With DFT-r2SCAN, we obtain for monoclinic GdOHSe [P2_1/m, No. 11] a calculated V(∂E_g^dir/∂V) of -3.05 eV, a volume scaling exponent of the magnetic moment of 0.01 and a modulus of hydrostatic compression of 62.3 GPa.